Calculated properties

Within B3LYP-D4/C-PCM, the third transition state in the aqueous cleavage of the B-O bond of B(OH)2-OPO(OH)2 (a cluster model of borophosphosilicate glass) by H3PO4 (3 further explicit waters, etchant at 1 mol/L, associative path; at this point: B-O breaks and H transfer) is found to have a B-O distance (bond to the leaving group) of 1.995 Å and a magnitude of the imaginary frequency of 202 cm-1.

Within DFT-r2SCAN, InAlP2 (P-4m2) with C on 6.25% of the Al sites (6.8×10²⁰ cm⁻³) (ordered alloy, periodic array of neutral dopants, at the undoped r2SCAN lattice, site symmetry m, no spin-orbit coupling) (remark: not checked against measurements; another form is close in energy, and other methods may prefer it) is found to have an energy of the conduction valley at 0.21 of the way from Γ to Z relative to the band edge (undoped host) of 0.134 eV, a change on doping in the energy of the conduction valley at 0.21 of the way from Γ to Z relative to the band edge of 0.029 eV, an energy of the conduction valley at R relative to the band edge (undoped host) of 0.267 eV and a change on doping in the energy of the conduction valley at R relative to the band edge of -0.170 eV.

Within DFT-HSE06, substitutional O on the P site paired with substitutional N on the P site in InP (charge 0, spin 1/2, about Cs symmetry, nucleus: P with 4 In at 2.56 Å, 6.55 Å from the atom with the most spin, mean of 2 alike) (remark: the isotropic part lacks core polarization) is found to have an isotropic ³¹P hyperfine coupling a of 35.5 MHz and an axial ³¹P hyperfine coupling b (A∥ = a + 2b) of 3.74 MHz.

Substitutional F on the O site in theta-Al2O3 (3-fold Al-coordinated O site, mean distance 1.79 Å, total magnetic moment 1 μB for q = 0 and 0 μB for q = -1, metastable configuration for q = -1) was studied in HISS (remark: one charge is never the lowest (negative U); such barriers missed their lab check, and real ones can be far lower), where its classical capture barrier from the configuration-coordinate curves (electron capture at charge 0) equals 0.09 eV and its Marcus capture barrier (electron capture at charge 0) equals 0.08 eV.

the reaction Ru(cymene)(chd)* → Ru(cymene)* + chd* on Ru(10-15) precovered with 5.9 O per nm² (1.69 nm² cell, chd: 1,3-cyclohexadiene, cymene: p-cymene) was studied in optB88-vdW//rev-vdW-DF2 (remark: the same calculation in rev-vdW-DF2 missed its lab check on clean surfaces' barriers; the barrier may be far too high, as the path may not begin at the reactant's lowest pose; the layer rearranges into a higher form than its reference, and a lower one may exist; the search may have missed a lower arrangement of the layer), where its energy of the transition state relative to the gas-phase reactant equals -2.69 eV and its energy of the transition state less that on the clean surface, both relative to the gas equals 2.42 eV.

The band of the C-C stretch of CH3 bonded to C (one mode per cell) at the reacting site before the step Et* → CH2=CH2* + H* (earlier: Et is adsorbed alone) on bare Mo(110) (1.1 nm² cell) was studied in r2SCAN+rVV10 (remark: such values missed their lab check in r2SCAN+rVV10), where its harmonic wavenumber equals 972 cm-1.

Within r2SCAN+rVV10, a Si adatom on Fe(100) (remark: this method missed its lab check on barriers) is found to have a hopping diffusion barrier in the easiest direction of 1.312 eV and a barrier for exchange with a surface atom of 1.160 eV.

Within DD-r2SCAN, C on O's site next to Ta on Hf's site in HfZrO4 in Pc (an ordered alloy, in its lowest form at each charge) (remark: its two charges lie on unlike sites or axes; not checked against measurements) is found to have a transition level above valence band (-1/-3) of 5.66 eV, a pressure coefficient of the transition level's height above the valence band (-1/-3) of 22 meV/GPa and a pressure coefficient of the transition level's depth below the conduction band (-1/-3) of -9 meV/GPa.

Within RPBE//r2SCAN+rVV10, the reaction O-InMe2* + tBuOH → O-InMe(OtBu)* + CH4 (co-reactant's ligand exchange; following O-H* + InMe3 → O-InMe2* + CH4; the grafted In is bonded to one O and one OH of the surface) on α-cristobalite SiO2(101) with a single-silanol density of 4.9 nm⁻² (simulation cell of area 1.63 nm²) (remark: not checked against measurements) is found to have an adsorption energy before reaction (negative if bound) of -0.23 eV, a reaction energy (from the separated reactants to the separated products) of -0.70 eV, a reaction energy (from the separated reactants to the adsorbed products, before desorption) of -0.58 eV and a desorption energy of the gaseous product of -0.12 eV.

the reaction of adsorbed ZrI4 with adsorbed AlI3 to adsorbed AlI4 and adsorbed ZrI3 on Al-terminated D0₂₃-ZrAl3(110) was studied in optB88-vdW//rev-vdW-DF2 (remark: the same calculation in rev-vdW-DF2 missed its lab check; the path's real top is probably higher; only an estimate, as no saddle converged; further bonds break past the saddle; the top lies below the separated reactants or products), where its activation barrier from the separately adsorbed reactants equals 0.77 eV.

Within DFT-PBEsol, the band of the skeletal bend at CH bonded to two C and Rh (the 2nd highest in wavenumber of 3 such; 2 modes per cell) at the reacting site before the step C5H5* + H* → CpH (earlier: CpH dissociates at a bond to H) on Rh(111) (clean) (simulation cell of 1.0 nm²) (remark: such values missed their lab check in r2SCAN+rVV10) is found to have a harmonic wavenumber (intensity-weighted mean) of 592 cm-1.

the formation of TiF2(OH)(OOH) and Ti(OH)4 from H2O2 and Ti(OH)3(OTiF2(OH)) in an aqueous medium (undissociated species, c = 1 mol/L, pure H2O as implicit solvent only) was studied in r2SCAN-D4/SMD//B3LYP-D4 (remark: checked against only a few measurements), where its Gibbs energy of reaction at 25 °C equals 2.4 kJ/mol.

Within a mean-field microkinetic model on RPBE//rev-vdW-DF2 (worse than guessing on published processes), thermal atomic layer deposition of CoSi2 from Co2(CO)8, followed by Si2Cl6 and then H2, on the mixed Co/Si-terminated CoSi2(110) surface (doses: 10 Pa for 2 s then 100 Pa for 10 s then 100 Pa for 10 s, with 5 s purges) (remark: this model missed its lab check; growth from the precursor alone may be false; the model has no sink for the precursor's carbon, so any that stays limits growth; no growth of CoSi2; that may be false, as this functional puts deposition too far uphill) is found to have a net Co growth per cycle (200 °C) of 0.025 atoms/nm², a net Si growth per cycle (200 °C) of 0.00 atoms/nm², a net Co growth per cycle (300 °C) of 0.049 atoms/nm² and a net Si growth per cycle (300 °C) of 0.00 atoms/nm².

the first transition state in the aqueous cleavage of the Ge-N bond of GeF3-NHGe(OH)3 (a cluster model of the oxidised surface of a nitride of Ge) by HF2⁻ (3 further explicit waters, etchant at 1 mol/L, associative path; at this point: Ge-O forms) was studied in ωB97M-V/SMD//B3LYP-D4, where its Ge-N Wiberg bond order (bond to the leaving group) equals 0.93, its intrinsic atomic orbital charge on the central Ge equals 1.92 e, its intrinsic atomic orbital charge on the leaving N equals -1.10 e and its Ge-O Wiberg bond order (forming bond) equals 0.03.

A gain peak (mostly the bend of OH bonded to two Zr) in the infrared difference spectrum (after less before, reacting groups only, field normal to the surface, 20 cm-1 line width) of the step O-H* + SiMe3(NMe2) → O-SiMe3* + HNMe2 on hydroxylated monoclinic ZrO2(001), with 7.5 bridging OH per nm² (1.1 nm² cell) was studied in r2SCAN+rVV10 (remark: not checked against measurements; the product may have lower forms), where its infrared intensity gained (per cell, as that of one line of the same height) equals 3.3 km/mol.

N on B's site next to a vacancy of B in h-BN in P63/mmc (at the measured lattice, charge -2, spin 1/2, about C1 symmetry) was studied in DFT-HSE06, where its net spin on all the B atoms equals 0.20 electrons and its net spin on all the N atoms equals 0.80 electrons.

complex of one oxygen vacancy and 2 hydrogen atoms near the a-ZrO2/a-SiO2 interface (depth in a-ZrO2 = 0.3 Å, relative to interface 1) was studied in TASK (remark: one site in one model; shallow levels aren't counted; the passivant doesn't stay bonded at the defect; a nearby site is lower; a lower state of another sort isn't counted), where its stable charge with the Fermi level at the VBM of amorphous ZrO2 equals 4 e and its stable charge with the Fermi level at the CBM of amorphous ZrO2 equals -2 e.

HCl-covered GaAs(110) (8.9 HCl/nm², initially bare) (cell area 1.35 nm²) was studied in r2SCAN+rVV10 (remark: a rebuilt layer, which a real surface needn't reach; from a provisional projection), where its mean ICOHP of the intact back bonds to As before the modification (lifted surface Ga bonded to 1 Cl of the added atoms) equals -5.55 eV and its mean ICOHP of the intact back bonds to As after the modification (lifted surface Ga bonded to 1 Cl of the added atoms) equals -5.46 eV.

An ordered monolayer of the alcohol C10H5F17O (R-OH → RO* + ½ H2, R = 1H,1H,2H,2H-perfluorodecyl) on unmodified silver (111) (surface density 2.78 molecules per nm², 1 in each cell) was studied in BEEF-vdW on rev-vdW-DF2 geometries (remark: not checked against measurements), where its reaction energy per molecule (from the uncoated surface and the gas, negative if favourable) equals -0.40 eV and its work function of the uncoated surface equals 4.65 eV.

A Ga atom (bonded to 5 O at 1.81 to 2.27 Å) in non-crystalline In-Ga oxide of metal composition In:Ga = 1:5 (melt-quench model no. 5, without defects) was studied in LAK on r2SCAN geometries (remark: such values missed their lab check; a learned potential made the glass), where its quadrupole coupling C_Q of ⁷¹Ga equals 23.9 MHz.

Within r2SCAN with HSE06 band edges, interstitial Mo in InAl3As4 in P-43m (an ordered alloy) (remark: a lower state may be missing; a further charge may be stable) is found to have a lowest stable charge of 0.00 e.

Within DFT-r2SCAN, an O atom (neighbours Ga at 1.84 Å (which has 4 O), Ga at 1.87 Å (3 O), Zn at 1.95 Å (4 O); 2.62 Å from the defect) at an O vacancy holding two H (charge 0; as two H on metals; the missing O was bonded to 2 Ga and 1 Zn; nearest metals Ga at 1.7 Å, Ga at 1.9 Å, Zn at 2.0 Å, Zn at 3.0 Å and Ga at 3.1 Å) in amorphous Ga-Zn oxide (Ga:Zn = 2:1) (remark: not checked against measurements; a learned potential made the glass; with the core hole its sign may differ) is found to have an initial-state O 1s binding-energy shift (relative to its element's mean in the defect-free film) of -0.03 eV and an initial-state O 1s binding-energy shift (relative to the same atom without the defect) of -0.53 eV.

the gas-phase dissociative ionization e⁻ + Pt(CO)3(SMe2) → Pt(CO)2(SMe2) + CO⁺ + 2 e⁻ was studied in B2GP-PLYP-D3(BJ)//ωB97X-D3(BJ) (remark: not checked against measurements), where its thermochemical threshold energy at 0 K equals 14.80 eV.

Within r2SCAN-D4//ωB97X-D3(BJ), the gas-phase ligand exchange MoBr4 + BCl3 → MoBr3Cl + BBrCl2 (remark: not checked against measurements) is found to have a reaction enthalpy at 298 K of 18.1 kJ/mol.